r2SCAN gives Ca2TiGeO6 (space group P21/c) a density of 4.58 g/cm³, an energy above competing phases of 27 meV/atom and a cohesive energy of 5.94 eV/atom.

r2SCAN+rVV10 predicts that KNaGa2Se4 (space group I422) has a volume of 24.2 Å³ per atom.

vdW-DF3-opt2 gives Pb3GeBr8 (space group R-3m) a net moment of 0.00 μB per atom.

r2SCAN gives tetragonal LaCu2Si2 (space group I4/mmm) a product of λ and the phonons' mean square energy in r2SCAN of 187 meV² and a logarithmic mean energy of the phonons that couple in r2SCAN of 19.1 meV.

HSE06 predicts that trigonal AlGe2HTe (space group P3m1) has a computed least direct gap of 1.77 eV.

isotropic Eliashberg theory in PBEsol predicts that C14 Laves phase KNa2 has a superconducting temperature by isotropic Eliashberg theory of 0.0 K.

PBEsol predicts that L21 LaCu2In has a logarithmic mean energy of the phonons that couple of 7.0 meV, a London penetration depth without defects of 61 nm, a coherence length without defects of 827 nm and a product of λ and the phonons' mean square energy of 50 meV².

r2SCAN+rVV10 gives Na2MgSiS4 (space group C2) a volume of 21.7 Å³ per atom.

HSE06 gives rhombohedral HfOF2 (space group R-3m) a computed least direct gap of 4.90 eV.

r2SCAN+rVV10 gives orthorhombic K2TiO3 (space group Cmcm) a density of 3.09 g/cm³, an energy above competing phases of -61 meV/atom and a cohesive energy of 5.25 eV/atom. Experimentally, K2TiO3 (Cmcm) has a density of 3.1 g/cm³.

HSE06 predicts that orthorhombic Fr2SnBi2 (space group Ibam) has a computed band gap of 0.64 eV.

r2SCAN+rVV10 predicts that trigonal Ti(SeO3)(SeO4) (space group P3) has a lowest optical vibration of 95 cm⁻¹, a highest vibration at Γ, with the longitudinal shift of 992 cm⁻¹, a total width of the hyperbolic ranges of 372 cm⁻¹ and a lowest polar vibration of 95 cm⁻¹.

r2SCAN+rVV10 gives MoPo2Te2 (space group P-6m2) a volume of 29.6 Å³ per atom.

PBEsol predicts that cubic YMgAl (space group F-43m) has a net moment of 0.00 μB per atom.

r2SCAN gives Ni2CuCdN (space group P4/mmm) a net moment of 0.00 μB per atom.

r2SCAN predicts that monoclinic Rb2Ca2TeO6 (space group C2/m) has a volume of 17.3 Å³ per atom.